Crystal, Space group, Functional, Remark, Surface energy [J/m²]
(110) Nb3Ru2CuSn3 surface, Cc, r²SCAN, may be polar, 1.86